At the one-shot HSE06 on r2SCAN+rVV10 orbitals and geometries level, a freestanding anatase (I41/amd) TiO₂ (101) slab with 6 cation layers (2×1 cell, bare, doped with 2 Al for Ti and 1 O vacancy per 39 Å² cell, dopants in the second cation layer) (remark: not checked against measurements; the k-mesh can miss a band edge) shows an ionisation energy at the face closer to the dopants of 8.50 eV and an ionization energy at the surface far from the dopants of 8.38 eV.

At the r2SCAN+rVV10 level, an unsupported ultrathin film of alpha-phase Al₂O₃ (corundum, R3̄c) consisting of 7 cation layers parallel to (0001) (indexed on a 4.8 × 4.8 × 13.0 Å cell, 2×2 cell, bare, doped with 2 N for O and 1 O vacancy per 78 Å² cell, dopants in the outermost cation layer) (remark: not checked against measurements; the k-mesh can miss a band edge) shows an ionisation energy at the face closer to the dopants of 5.20 eV, an ionization energy at the surface far from the dopants of 4.61 eV, an electron affinity χ on the dopant side of 2.12 eV, an E_vac − E_CBM at the far surface of 1.52 eV and a computed VBM–CBM gap (counting any surface states) of 3.08 eV.

According to r2SCAN+rVV10, a slab model of the orthorhombic Pca21 HfO₂ (100) surface (free-standing, 6 cation layers) (polar axis c, 1×2 cell, bare, doped with 1 La for Hf and 1 F for O per 51 Å² cell, dopants in the middle layers) (remark: not checked against measurements; the k-mesh can miss a band edge) has a depth of the valence band maximum below the higher of the two surface vacuum levels of 7.67 eV, a depth of the valence band maximum below the lower of the two surface vacuum levels of 7.55 eV, an electron affinity of the surface with the higher vacuum level of 3.42 eV, an electron affinity of the surface with the lower vacuum level of 3.30 eV and a computed VBM–CBM gap (counting any surface states) of 4.25 eV.

According to r2SCAN+rVV10, an m-ZrO₂ (1̄11) slab in vacuum (P21/c, 6 cation layers) (bare, doped with 1 Sn for Zr per 44 Å² cell, dopants in the outermost cation layer) (remark: not checked against measurements; the k-mesh can miss a band edge) has an ionisation energy at the face closer to the dopants of 6.91 eV, an ionization energy at the surface far from the dopants of 6.85 eV, an electron affinity χ on the dopant side of 3.27 eV, an E_vac − E_CBM at the far surface of 3.21 eV and a computed VBM–CBM gap (counting any surface states) of 3.64 eV.

At the one-shot HSE06 on r2SCAN+rVV10 orbitals and geometries level, a substrate-free film of 7 cation layers cut parallel to (0001) from a wurtzite-type ZnO crystal (P63mc) (2×2 cell, with 2 × (OH⁻ added on the positive face and H⁺ added on the negative face), doped with 2 N for O and 1 O vacancy per 36 Å² cell, dopants in the outermost cation layer at the polarization's negative face) (remark: not checked against measurements; sensitive to the arrangement of H; the k-mesh can miss a band edge) shows an IP of the P+ surface of 4.62 eV, an ionization potential of the negatively polarized surface of 5.43 eV, an electron affinity of the positive polar surface of 2.97 eV, a depth of the conduction band minimum below the vacuum level of the negative polar face of 3.79 eV and a computed VBM–CBM gap (counting any surface states) of 1.64 eV.

According to r2SCAN+rVV10, an m-ZrO₂ (1̄11) slab in vacuum (P21/c, 6 cation layers) (bare, doped with 1 Zn for Zr and 1 O vacancy per 44 Å² cell, dopants in the middle layers) (remark: not checked against measurements; the k-mesh can miss a band edge) has a depth of the valence band maximum below the higher of the two surface vacuum levels of 6.84 eV, a depth of the valence band maximum below the lower of the two surface vacuum levels of 6.45 eV, an electron affinity of the surface with the higher vacuum level of 3.15 eV, an electron affinity of the surface with the lower vacuum level of 2.76 eV and a computed VBM–CBM gap (counting any surface states) of 3.69 eV.

At the one-shot HSE06 on r2SCAN+rVV10 orbitals and geometries level, a free-standing (100)-cut membrane of rutile-structured SnO₂ (P42/mnm) comprising 6 cationic layers (2×1 cell, with 1 × (3 O replaced by 2 N) on each face per 30 Å² cell) (remark: this method missed its lab check; the k-mesh can miss a band edge) shows a bulk-referenced ionization potential (average of the two surfaces) of 7.81 eV.

At the one-shot HSE06 on r2SCAN+rVV10 orbitals and geometries level, a freestanding TiO₂ thin film with (001) surfaces and 6 cation layers derived from the orthorhombic α-PbO₂-type structure (Pbcn) (indexed on a 4.5 × 5.5 × 4.9 Å cell, 2×1 cell, with 3 H2O taken up on each face per 50 Å² cell) (remark: this method missed its lab check; sensitive to the arrangement of H; the k-mesh can miss a band edge) shows a bulk-referenced ionization potential (average of the two surfaces) of 7.25 eV.

According to r2SCAN+rVV10, a freestanding HfO₂ membrane with (001) faces and 6 cation layers, derived from the tetragonal P42/nmc polymorph (indexed on a 3.6 × 3.6 × 5.2 Å cell, at +3% biaxial strain, bare) (remark: the same calculation in HSE06 missed its lab check; it may have no barrier to the lower form; only metastable; the k-mesh can miss a band edge) has a bulk-referenced ionization potential (average of the two surfaces) of 7.70 eV.

At the r2SCAN+rVV10 level, a slab model of the orthorhombic Pca21 ZrO₂ (011) surface (free-standing, 4 cation layers) (polar axis c, with 3 H2O taken up on each face and 1 × (H⁺ taken off on the positive face and H⁺ added on the negative face) per 38 Å² cell) (remark: the same calculation in HSE06 missed its lab check; some molecules are loosely bound and turn easily; sensitive to the arrangement of H; the k-mesh can miss a band edge) shows an ionization energy from the bulk VBM at the positive polar surface of 6.17 eV.

According to one-shot HSE06 on r2SCAN+rVV10 orbitals and geometries, a slab model of the orthorhombic Pca21 Hf₀.₅Zr₀.₅O₂ (010) surface (free-standing, 2 cation layers) (polar axis c, Hf and Zr in alternate planes, in-plane lattice relaxed, with areas as cut, bare) (remark: not checked against measurements; the film left that phase as it relaxed, and what it became depends on the search; the k-mesh can miss a band edge) has a VBM depth below the mean vacuum level of the two faces of 9.43 eV, a χ (mean of both faces) of 2.85 eV and a computed VBM–CBM gap (counting any surface states) of 6.58 eV.

At the one-shot HSE06 on r2SCAN+rVV10 orbitals and geometries level, a free-standing (101) film of 6 cation layers cut from tetragonal (P42/nmc) ZrO2 (indexed on a 3.6 × 3.6 × 5.2 Å cell, bare, doped with 2 In for Zr and 1 O vacancy per 45 Å² cell, dopants in the second cation layer) (remark: not checked against measurements; the k-mesh can miss a band edge) shows an ionisation energy at the face closer to the dopants of 6.99 eV, an ionization energy at the surface far from the dopants of 7.89 eV, an electron affinity χ on the dopant side of 1.93 eV, an E_vac − E_CBM at the far surface of 2.84 eV and a computed VBM–CBM gap (counting any surface states) of 5.05 eV.